DFT results

crystal  system  functional  remark  reactant adsorption energy (negative if bound) [eV]  ΣE(isolated products) − ΣE(isolated reactants) [eV]
slab of Si(111) whose top-layer atoms are each capped with one H  etch step (*Si)SiBr3 + HF(g) → *SiH + SiBr3F(g) (HF breaking the last Si-Si back bond), lateral cell size: 1.15 nm²  rev-vdW-DF2//r2SCAN+rVV10  not checked against measurements  -0.21  -0.69